{"formula": "WHfO4", "sg": "Pc", "xc": "DFT-r2SCAN", "remark": "doubtful: it includes the strain energy of another functional's geometry", "enthalpy of formation [eV/atom]": -2.78}
{"formula": "Ru3Co2Ni", "sg": "Cmmm", "xc": "PET-OMat-S (machine-learned potential)", "enthalpy of formation [eV/atom]": 0.18}
{"formula": "SnGe", "sg": "P6_3/mmc", "xc": "DFT-PBE", "remark": "doubtful: it includes the strain energy of another functional's geometry", "enthalpy of formation [eV/atom]": 0.20}
{"formula": "NiCr3Li4O8", "sg": "R-3m", "xc": "DFT (LDA)", "remark": "not the ground state", "enthalpy of formation [eV/atom]": -2.19}
{"formula": "CuW3Ti2", "sg": "C2", "xc": "DFT-PBE", "remark": "doubtful: it includes the strain energy of another functional's geometry", "enthalpy of formation [eV/atom]": 0.23}
{"formula": "SnSrBa2H8", "sg": "P4mm", "xc": "PET-OMat-S (machine-learned potential)", "remark": "doubtful: it includes the strain energy of another functional's geometry", "enthalpy of formation [eV/atom]": -0.29}
{"formula": "Pd2W3Si4", "sg": "C2/m", "xc": "DFT-r2SCAN", "enthalpy of formation [eV/atom]": 0.05}
{"formula": "ScNbNi2", "sg": "Pm", "xc": "DFT-PBE", "enthalpy of formation [eV/atom]": -0.30}
{"formula": "B2 NiTi", "sg": "Pm-3m", "xc": "MACE-MPA-0 (machine-learned potential)", "enthalpy of formation [eV/atom]": -0.35, "observed": "formation enthalpy -15.9 kcal/mol (CsCl type, 298 K)"}
{"formula": "fluorite-type SnO2", "sg": "Fm-3m", "xc": "DFT-PBE", "enthalpy of formation [eV/atom]": -1.36, "observed": "SnO2 (P42/mnm): formation enthalpy -577.6 kJ/mol (298 K)"}
{"formula": "Ni2PdPtSi4", "sg": "Pm", "xc": "LAK", "remark": "doubtful: it includes the strain energy of another functional's geometry", "enthalpy of formation [eV/atom]": -0.36}
{"formula": "HfZrO4 (hafnium zirconate)", "sg": "Pmmn", "xc": "DFT-PBE", "remark": "doubtful: it includes the strain energy of another functional's geometry", "enthalpy of formation [eV/atom]": -3.38}